Computed values

Q: What does r2SCAN+rVV10 give for a two-dimensional structure of BiSb5Se3Te6 in Cm (1L)?
A: The heat of formation is -0.16 eV atom⁻¹.

Q: What does GGA-PBEsol give for platinum palladium germanide (PtPdGe) in P-62m?
A: The heat of formation is -0.52 eV atom⁻¹.

Q: What does rev-vdW-DF2 give for a sheet of α-SnSe in Pnma (1 layer)?
A: The heat of formation is -0.33 eV atom⁻¹.

Q: What does PBE+D3(BJ) give for NbSe2 (niobium diselenide) in P63/mmc?
A: The heat of formation is -0.86 eV atom⁻¹.

Task: estimate the DFT-LDA result for tantalum niobium phosphide (Ta3NbP4) in C2.
Answer: heat of formation -1.07 eV atom⁻¹

Q: What does r²SCAN give for Mg3ZnSn2O8 in Pm (remark: doubtful: it includes the strain energy of another functional's geometry)?
A: The heat of formation is -2.26 eV atom⁻¹.

Task: estimate the r2SCAN+rVV10 result for iridium platinum nickel silicide (IrPtNi2Si4) in Pm (remark: doubtful: it includes the strain energy of another functional's geometry).
Answer: heat of formation -0.62 eV atom⁻¹

Q: What does GGA-PBE give for NaYS2 (sodium yttrium sulfide) in R-3m?
A: The heat of formation is -1.89 eV atom⁻¹.

Q: What does GGA-PBEsol give for Hf6CN5 in C2/m?
A: The heat of formation is -1.85 eV atom⁻¹.

Task: estimate the r²SCAN result for YThNi4B4C2 in Cmmm.
Answer: heat of formation -0.55 eV atom⁻¹

Q: What does r²SCAN give for MgGe5O6 in Pmm2 (remark: doubtful: it includes the strain energy of another functional's geometry)?
A: The heat of formation is -1.32 eV atom⁻¹.

Q: What does PW91 give for Ti4Al3Si4Ge in C2?
A: The heat of formation is -0.39 eV atom⁻¹.